Calculated properties

[optB88-vdW on rev-vdW-DF2 geometries] bare Ir(111) surface, ordered monolayer of the amine C10H6F17N (R-NH2 → RNH2*, R = 1H,1H,2H,2H-perfluorodecyl), 3.14 molecules per nm², 2 per cell (remark: not checked against measurements; a thicker slab probably binds a little more strongly): reaction energy per molecule relative to the uncoated surface and gas-phase molecules (negative = favorable) = -2.33 eV
[optB88-vdW on rev-vdW-DF2 geometries] bare Ag(111) surface, ordered monolayer of the sulfonic acid C18H38O3S (R-SO3H → RSO3* + ½ H2, R = octadecyl), 4.63 molecules per nm², 1 per cell (remark: not checked against measurements): reaction energy per molecule relative to the uncoated surface and gas-phase molecules (negative = favorable) = -3.04 eV
[optB88-vdW on rev-vdW-DF2 geometries] bare Nb(110), ordered monolayer of the carboxylic acid C19H38O2 (R-COOH → RCOO* + ½ H2, R = octadecyl), 4.34 molecules per nm², 1 per cell (remark: not checked against measurements; a carboxylate has bent over, and binds through its carbon too): reaction energy per molecule relative to the uncoated surface and gas-phase molecules (negative = favorable) = -5.21 eV
[BEEF-vdW on rev-vdW-DF2 geometries] clean NiAl(110) surface, ordered monolayer of the thiol C12H23F3S (R-SH → RS* + ½ H2, R = 12,12,12-trifluorododecyl), 2.89 molecules per nm², 1 per cell (remark: not checked against measurements): reaction energy per molecule relative to the uncoated surface and gas-phase molecules (negative = favorable) = -1.63 eV, work function of the bare surface = 4.91 eV
[BEEF-vdW on rev-vdW-DF2 geometries] bare Ta(110) surface, ordered monolayer of the alcohol C18H38O (R-OH → RO* + ½ H2, R = octadecyl), 3.72 molecules per nm², 2 per cell (remark: not checked against measurements): reaction energy per molecule relative to the uncoated surface and gas-phase molecules (negative = favorable) = -3.15 eV, work function of the bare surface = 5.01 eV
[BEEF-vdW on rev-vdW-DF2 geometries] clean rutile TiO₂(110) slab, ordered monolayer of the sulfonic acid C6H6O3S (R-SO3H → RSO3* + H*, R = phenyl, H* on a surface anion), 5.23 molecules per nm², 2 per cell (remark: not checked against measurements; sensitive to the slab's thickness; not every molecule is bonded to the surface; protons moved, so the layer isn't quite the equation's product): reaction energy per molecule relative to the uncoated surface and gas-phase molecules (negative = favorable) = -1.34 eV
[BEEF-vdW on rev-vdW-DF2 geometries] clean MgO(100) surface, ordered monolayer of the thiol C4H10S (R-SH → RS* + H*, R = butyl, H* on a surface anion), 3.25 molecules per nm², 2 per cell (remark: not checked against measurements; protons moved, so the layer isn't quite the equation's product): reaction energy per molecule relative to the uncoated surface and gas-phase molecules (negative = favorable) = -0.49 eV
[r2SCAN+rVV10 on rev-vdW-DF2 geometries] clean GaN(10-10) surface, ordered monolayer of the phosphonic acid C10H6F17O3P (R-PO(OH)2 → RPO3H* + H*, R = 1H,1H,2H,2H-perfluorodecyl, H* on a surface anion), 2.03 molecules per nm², 1 per cell (remark: not checked against measurements; protons moved, so the layer isn't quite the equation's product): reaction energy per molecule relative to the uncoated surface and gas-phase molecules (negative = favorable) = -6.37 eV
[rev-vdW-DF2] clean TiN(100) surface, ordered monolayer of the alkyne C8H6 (R-C≡CH → RCC* + ½ H2, R = phenyl), 3.2 molecules per nm², 2 per cell (remark: not checked against measurements): reaction energy per molecule relative to the uncoated surface and gas-phase molecules (negative = favorable) = -0.67 eV, reaction energy per unit area relative to the uncoated surface and gas-phase molecules (negative = favorable) = -2.2 eV/nm², work function of the bare surface = 3.18 eV
[rev-vdW-DF2] bare RuAl(110), ordered monolayer of the alkyne C10H18 (R-C≡CH → RCC* + ½ H2, R = octyl), 5.32 molecules per nm², 2 per cell (remark: not checked against measurements; r2SCAN+rVV10's magnetism here may be an artefact): reaction energy per molecule relative to the uncoated surface and gas-phase molecules (negative = favorable) = -2.70 eV, reaction energy per unit area relative to the uncoated surface and gas-phase molecules (negative = favorable) = -14.4 eV/nm², work function of the bare surface = 4.95 eV
[rev-vdW-DF2] bare Mo(110), ordered monolayer of the sulfonic acid C6H6O3S (R-SO3H → RSO3* + ½ H2, R = phenyl), 4.09 molecules per nm², 2 per cell (remark: not checked against measurements): reaction energy per molecule relative to the uncoated surface and gas-phase molecules (negative = favorable) = -2.86 eV, reaction energy per unit area relative to the uncoated surface and gas-phase molecules (negative = favorable) = -11.7 eV/nm², work function of the bare surface = 4.85 eV
[r2SCAN+rVV10 on rev-vdW-DF2 geometries] bare Al(111) surface, ordered monolayer of the sulfonic acid C8H18O3S (R-SO3H → RSO3* + ½ H2, R = octyl), 4.84 molecules per nm², 1 per cell (remark: not checked against measurements; a thicker slab binds a little more weakly): reaction energy per molecule relative to the uncoated surface and gas-phase molecules (negative = favorable) = -2.65 eV
[rev-vdW-DF2] hydroxylated wurtzite ZnO(0001), with 5.6 bridging OH per nm², ordered monolayer of the silanetriol C10H7F17O3Si (O-H* + R-Si(OH)3 → O-Si(OH)2R* + H2O, R = 1H,1H,2H,2H-perfluorodecyl), 2.77 molecules per nm², 1 per cell (remark: not checked against measurements; the polar slab has an unscreened field; the silanes aren't cross-linked; protons moved, so the layer isn't quite the equation's product; includes a rearrangement of the surface): reaction energy per molecule relative to the uncoated surface and gas-phase molecules (negative = favorable) = -2.54 eV, reaction energy per unit area relative to the uncoated surface and gas-phase molecules (negative = favorable) = -7.1 eV/nm²
[r2SCAN+rVV10 on rev-vdW-DF2 geometries] bare W(110) surface, ordered monolayer of the phosphonic acid C7H9O3P (R-PO(OH)2 → RPO3H* + ½ H2, R = benzyl), 4.04 molecules per nm², 2 per cell (remark: not checked against measurements): reaction energy per molecule relative to the uncoated surface and gas-phase molecules (negative = favorable) = -3.35 eV, work function of the bare surface = 5.02 eV
[rev-vdW-DF2] bare tetragonal SrTiO3(001), TiO2-ended, ordered monolayer of the sulfonic acid C4H10O3S (R-SO3H → RSO3* + H*, R = butyl, H* on a surface anion), 3.3 molecules per nm², 1 per cell (remark: not checked against measurements): reaction energy per molecule relative to the uncoated surface and gas-phase molecules (negative = favorable) = -2.99 eV, reaction energy per unit area relative to the uncoated surface and gas-phase molecules (negative = favorable) = -9.9 eV/nm²
[optB88-vdW on rev-vdW-DF2 geometries] clean AlN(10-10) surface, ordered monolayer of the carboxylic acid C13H26O2 (R-COOH → RCOO* + H*, R = dodecyl, H* on a surface anion), 4.32 molecules per nm², 2 per cell (remark: not checked against measurements): reaction energy per molecule relative to the uncoated surface and gas-phase molecules (negative = favorable) = -5.41 eV